Calculated properties

Compound, Symmetry, Theory, Result
AgTe2Se, #139, DFT-PBE, lattice constant a 5.823 Å; lattice constant c 6.186 Å; density 7.000 g/cm³; mean distance to the nearest neighbour 2.911 Å; shortest distance between two atoms 2.911 Å
Sn2SSe3, #156, PBE+D3(BJ), lattice constant a 3.798 Å; lattice constant c 11.91 Å